Simulation summary

Compound  Symmetry  Theory  Lowest zone-centre optic mode frequency (negative when imaginary) [cm-1]
BaSrMo2O8  Pm  GGA-PBEsol  42.95